Q: What does DFT (r2SCAN) give for N2 Si1 Ti4 (Cmcm)?
A: The phonon energy ħω below which 50% of the resistivity ρ(77 K) arises is 22 meV.

Q: What does DFT (r2SCAN) give for La2 Mg1 Ni2 (P4/mbm) (remark: without LO-TO splitting)?
A: The maximum zone-center phonon frequency (no LO-TO splitting) is 213 cm^-1.

Task: estimate the r²SCAN with spin–orbit coupling result for electron transport in Ga2 In6 O8 Pd1 (Fm-3m).
Answer: thermoelectric power (TEP) at 300 K with doping of 1e+18 per cubic centimetre -276 μV/K, thermoelectric power (TEP) at 300 K with doping of 1e+19 per cubic centimetre -109 μV/K and thermoelectric power (TEP) at 300 K with doping of 1e+20 per cubic centimetre -30 μV/K

Q: What does r²SCAN+rVV10 give for Ba4SiAs4 (P-43n) (at 300 K)?
A: The cubic anharmonic force as a percentage of the harmonic force at classical thermal displacements is 21, the % of heat-carrying phonon scattering from 4ph processes is 3 and the coherence contribution to lattice thermal conductivity in percent is 21.